## CoNiSi2 in Pmc21, -1% biaxial strain in the (001) plane
r²SCAN+rVV10 results
density of states within about 0.2 eV of the Fermi energy: 0.312 states/eV per atom